DFT results

When hexagonal Sc₂MnNi₃ (space group P6₃/mmc) is calculated with r2SCAN, the formation energy from the elements is -0.4 eV atom⁻¹.

We ran r2SCAN on tetragonal Ba₂Ga₃Te₆O₁₆F₅ (space group P4/mbm) and found that its formation energy from the elements is -2.0 eV atom⁻¹.

When tetragonal Hf₂SiAsTe₂ (space group P4̄m2) is calculated with r²SCAN+rVV10, the formation energy from the elements is -0.8 eV atom⁻¹.

We ran r2SCAN on CsCl-type cadmium(II) oxide and found that its formation energy from the elements is -0.8 eV atom⁻¹. In the lab, CdO (monteponite, Fm-3m) shows a formation enthalpy of -258.2 kJ/mol, or -1.338 eV/atom.

When hexagonal SrAuSi (space group P6̄m2) is calculated with r2SCAN, the formation energy from the elements is -0.7 eV atom⁻¹.

We ran r²SCAN+rVV10 on monoclinic CsPaOSe₂ (space group P2₁/m) and found that its formation energy from the elements is -2.2 eV atom⁻¹.

When hexagonal Mg₂Mn₁₂P₇ (space group P6̄) is calculated with r2SCAN, the formation energy from the elements is -0.5 eV atom⁻¹.

We ran r2SCAN on MgHf4S8 (space group C2/m) and found that its formation energy from the elements is -1.8 eV atom⁻¹.